Calculated properties

Crystal	Symmetry	System	Theory	Result
Zr5In	Cmmm	(010) surface, 13.6 Å film	HSE06	work function 3.68 eV
(11-20)-oriented Zr₄SiC₂P surface	P-6m2, hexagonal	film thickness 5.0 Å	r2SCAN+SOC	density of states within about 0.2 eV of the Fermi level 0.410 states/eV per atom